Formula & Case & Method & Remark & Intensity-weighted band centre (harmonic) [cm⁻¹] \\
\hline
a-SiO$_2$ (4.1 OH/nm²) & band of the O-H stretch of hydrogen-bonded OH bonded to Si (the lower in wavenumber of 2 such; 2 modes per cell) at the reacting site after the step O-H* + Si(nPr)(OMe)3 → O-Si(OMe)3* + C3H8, 1.5 nm² per periodic cell & rev-vdW-DF2 & such values missed their lab check in r2SCAN+rVV10; one small patch, and a learned potential made the glass; the product may have lower forms & 3224 \\